DFT results

At the DFT-PBEsol level, VWC₂ (P6̄m2) shows a formation enthalpy of -0.16 eV atom⁻¹.